r2SCAN+rVV10 predicts that Pm-3m NdCd(111) on R-3c GaF3(01-12) (remark: this method failed a lab check: work of separation) has a work of separation W_sep of 2.43 J m-2.
r2SCAN+rVV10 predicts that the BaNb7O9(001) (P4/mmm)/Au(100) (Fm-3m) interface has a work of separation W_sep of 1.39 J m-2, a shortest interfacial contact distance of 2.79 angstrom and a contact potential difference Φ(BaNb7O9) − Φ(Au) of -2.38 eV.
r2SCAN+rVV10 gives the W(110) (Im-3m)/ScPO4(110) (I41/amd) interface (remark: this method failed a lab check: work of separation) a work of separation W_sep of 1.28 J m-2.
r2SCAN+rVV10 gives the GaSb(110) (F-43m)/BaPdS2(110) (Cmcm) interface, fit 2 a work of separation W_sep of 0.433 J m-2, a shortest interfacial contact distance of 2.49 angstrom and an interface dipole potential of 1.39 eV.
r2SCAN+rVV10 gives Fm-3m Ir(110) on Fm-3m Co2MnGa(110) a work of separation W_sep of 5.33 J m-2, a shortest interfacial contact distance of 2.52 angstrom and a contact potential difference Φ(Ir) − Φ(Co2MnGa) of 0.0993 eV.
r2SCAN+rVV10 predicts that R-3c LaAlO3(10-14) on Ia-3 Gd2O3(110) has a work of separation W_sep of 1.57 J m-2, a shortest interfacial contact distance of 2.22 angstrom and an interface dipole potential of 1.99 eV.
r2SCAN+rVV10 gives P4/nmm BiOCl(001) on R-3m CdCN2(11-20), fit 3 a work of separation W_sep of 0.270 J m-2, a shortest interfacial contact distance of 3.00 angstrom and an interface dipole potential of -0.287 eV.
r2SCAN+rVV10 predicts that Fm-3m HfN(100) on Pmc21 AlGaN2(010) [wurtzite (10-10)] (remark: this method failed a lab check: work of separation) has a work of separation W_sep of 2.83 J m-2.